Calculated properties

crystal; space group; method; remark; ΔH_mix relative to ScAlWO₆ (P-31c) and ScGaWO₆ (P-31c) [meV atom⁻¹]
AlGaO₁₂Sc₂W₂; No. 147; DFT-LDA; doubtful: it includes the strain energy of another functional's geometry; -0.902